Calculated properties

Task: estimate the r2SCAN+rVV10 result for PaSnCl6 in R-3.
Answer: magnitude of the spin contribution to the protactinium magnetic moment in the presence of SOC 0.86 Bohr magnetons and net spin moment with SOC 0.93 μB per formula unit

Q: What does r2SCAN give for RhPt7B3 in Cm?
A: The ρλ along the worst axis is 13.0 ×10⁻¹⁶ Ω m².

Task: estimate the r2SCAN result for Ca4CuIn3 in P4/mmm.
Answer: interband ε2 at 3 eV 7.5 and interband ε2 at 5 eV 4.2

Task: estimate the r2SCAN result for Sc2CoSn2 in Ibam.
Answer: 5p-projected electron count per Sn site in the occupied bands 3.1 and barycentre of the filled part of the Sn 5p band referenced to the Fermi energy -2.56 eV

Task: estimate the r2SCAN result for Ba2CaCu2HgO6 in P4/mmm.
Answer: energy separation to the next valence band of the same spin 0.00 eV

Task: estimate the r2SCAN+SOC result for epsilon-VO(PO4) in Cc.
Answer: hole-band spin splitting 0.00 meV and conduction band spin-splitting energy 0.00 meV

Task: estimate the r2SCAN result for Mg8Ga2Al in Immm.
Answer: width of the hyperbolic frequency range 0.00 eV and average interband dielectric loss factor ε″ over the 800–2500 nm band 44

Q: What does r2SCAN give for the 57Fe Mössbauer resonance in FeTeS in Pmn21?
A: The Fe Mössbauer isomer shift with respect to α-iron is 0.41 mm/s, the Fe Mössbauer ΔEQ is -0.44 mm/s, the electric field gradient Vzz at Fe is -2.61 ×10²¹ V/m² and the Fe quadrupolar asymmetry parameter ηQ is 0.25.